With r²SCAN+rVV10, we obtain for a surface O atom (bonded to 3 In, and to B of the adsorbate; 0.2 Å above the adsorbate-free surface's top heavy atom) beside reacted BCl3 (split into BCl2 (on O) and Cl (on In)) on clean In2O3(111) (bixbyite, space group Ia-3) (coverage 0.56 per nm²) (remark: other products may be lower) a minimum O–In bond length of 2.34 Å, a longest O-In bond distance of 2.38 Å and an O–B(ads) bond length of 1.35 Å.